Computed values

Calculations on Ni3Hf3Sb4 (I-43d) with AMSET without the carriers' screening of phonons (r2SCAN's bands fitted to HSE06's, with spin-orbit coupling) yield a polar optical phonon (POP) fraction of intrinsic electron scattering at 600 K of 97 %, an n-type power factor anisotropy at 600 K (AMSET, best-axis peak over worst-axis value at the same doping) of 1.0, a maximum n-type power factor along the best axis at 600 K (AMSET) of 31.7 μW/(cm K²), a σ (AMSET, ne = 10¹⁹ cm⁻³, T = 600 K) of 179 S/cm and an electron drift mobility μ computed using AMSET at a carrier density of 10¹⁹ cm⁻³ and 600 K of 111 cm²/Vs.

With r2SCAN, we obtain for the (10-12) surface of Ti3C2P (P63/mmc) a surface energy σ of 2.18 J m-2.